| formula | space group | system | measured | method | remark | result |
|---|---|---|---|---|---|---|
| YSc2InN4 (100) | I-4m2, No. 119 | 9.3 Å thick film | - | DFT (PBE) | - | ionization energy 3.7 eV |
| NbSnS4 | C2/m, No. 12 | - | - | DFT (PBE) | - | density of states within about 0.2 eV of the Fermi energy 0.404 states/eV per atom |
| In3GaTeSe3 | P3m1 | I substituting for Se (site 1 of 3), 1 in 12 | - | PBE+D3(BJ) | doubtful | net spin magnetisation per cell 0.089 Bohr magnetons; maximum spin magnetic moment on a single atom 0.006 Bohr magnetons |
| SrCu2As2 (100) | I4/mmm, No. 139 | 4.1 Å thick film | - | DFT (r2SCAN) | - | mean distance to the closest neighbouring atom 2.517 angstrom; z_max − z_min of the slab's atomic positions 2.295 angstrom; minimum distance between any two atoms 2.395 angstrom |
| RbKBrI | R3m | Se substituting for Br, 1 in 7 | - | DFT-LDA | - | cell parameter a 4.790 angstrom; c-axis lattice parameter 23.23 angstrom; average bond length at the dopant site (6 nearest neighbors) 3.330 angstrom; per-atom volume change ΔV/V0 0.145 % |
| ordered InP0.5Sb0.5 (11-20) | P3m1, No. 156 | 8.7 Å thick film | - | DFT (PBEsol) | - | computed band gap 1.1 eV |
| TlInN2 | P3m1, No. 156 | neutral Tl antisite on the In site (site 2 of 2), 32-atom simulation cell, with respect to the elemental phases | - | DFT (PBEsol) | - | formation energy 1.7 eV |
| Sn2GeSiO8 | C2 | - | - | DFT (r2SCAN) | - | atomic volume 16 Å3/atom |
| LiF | Fm-3m | (001) surface, 10.0 Å film | bulk LiF (Fm-3m): band gap = 14.4 eV | HSE06@PBE | - | computed band gap 8.7 eV |
| AlCu2InO4 (11-20) | P-3m1, No. 164 | 7.8 Å thick film | - | DFT (PBE) | - | ionization energy 4.5 eV |
| Hf2TiN3 (100) | C2/m, No. 12 | 19.9 Å thick film | - | DFT (PBEsol) | doubtful | density of states within about 0.2 eV of the Fermi energy 0.353 states/eV per atom |
| CoTa3S6 | P6322 | - | - | DFT (PBEsol) | - | formation energy from the elements -1.1 eV atom⁻¹ |
| InB2PAs2 | P3m1, No. 156 | Zn on the B site (next to 4 As), 1 out of 8 | - | DFT-LDA | doubtful: it includes the strain energy of another functional's geometry | energy of substitution -0.4 eV |
| MgZnO2 | P4/mmm | (110) surface, 8.4 Å film | - | DFT-LDA | - | mean distance to the closest neighbouring atom 2.086 angstrom; z_max − z_min of the slab's atomic positions 6.401 angstrom; minimum distance between any two atoms 2.071 angstrom |
| Al2NP | P3m1, No. 156 | Se on the P site, 1 out of 9 | - | DFT (PBEsol) | doubtful | energy of substitution 0.1 eV |
| Ge2HfSi3N8 | Pm, No. 6 | - | - | DFT (PBEsol) | - | avg. distance from Si to its 4 NNs 1.768 angstrom; avg. distance from Hf to its 4 NNs 1.976 angstrom |
| NbW2 | Cmmm | (010) surface, 9.1 Å film | - | PET-OMat-S (machine-learned potential) | - | surface energy γ 2.8 J/m² |
| In4Sb2AsP | P-42m, No. 111 | neutral In antisite on the As site, 32-atom simulation cell, with respect to the elemental phases | - | DFT (PBE) | doubtful | formation energy 1.4 eV |
| SrTiGeO5 | P2_1/c, No. 14 | - | - | DFT (r2SCAN) | doubtful: it includes the strain energy of another functional's geometry | formation energy from the elements -2.9 eV atom⁻¹ |
| SnSSe | Cm, No. 8 | two-dimensional structure, 2 monolayers | - | PBEsol+D3(BJ) | doubtful | CBM depth below vacuum 5.2 eV |
| ordered Sn0.5Ge0.5O2 (001) | P-42_1m, No. 113 | 12.2 Å thick film | - | DFT (PBEsol) | - | CBM depth below vacuum 5.8 eV |
| Na6O2BrCl | Fm-3m | neutral Br-on-Cl antisite, 40-atom cell, from the pure elements | - | SevenNet-0 (machine-learned potential) | - | formation energy 0.3 eV |
| Ge4SnSiN8 | R3m | - | - | vdW-DF-C09 | - | electron band mass 0.26 mₑ |
| MgSiO3 | Pnma | (001) surface, 7.2 Å film | - | CHGNet 0.3.0 (machine-learned potential) | - | surface energy γ 1.0 J/m² |
| Mo3SeS5 | - | two-dimensional structure | - | Stillinger-Weber (force field) | doubtful: the cell and its end members may not have kept one structure | E_mix (reference: MoS2 and MoSe2 sheets of the same type) 5.736 meV/atom |
| Ga4AlP2As3 | I-4m2, No. 119 | - | - | hybrid DFT (HSE06) | - | computed band gap 2.1 eV |
| PtAg3Cu4 | R3m, No. 160 | - | - | DFT-LDA | - | density of states within about 0.2 eV of the Fermi energy 0.293 states/eV per atom |
| rock-salt PbSe | Fm-3m | (001) surface, 18.6 Å film | - | DFT-LDA | - | ionization energy 4.8 eV |
| Sn2GeSi21 | Cm, No. 8 | - | - | PET-OMat-S (machine-learned potential) | - | atomic volume 22 Å3/atom |
| Bi3SbTe4Se2 | - | two-dimensional structure | - | DFT (PBEsol) | - | formation energy from the elements -0.2 eV atom⁻¹ |
| Li3Bi | - | (0001) film, about 8 Å thick, with Ag for the outermost Li | - | PBEsol+D3(BJ) | - | workfunction 3.4 eV |
| ordered Ta0.5Nb0.5Ru3 | P4/mmm, No. 123 | Pd on the Ru site (next to 8 Ru and 4 Ta), 1 out of 24 | - | DFT (r2SCAN) | - | energy of substitution -0.4 eV |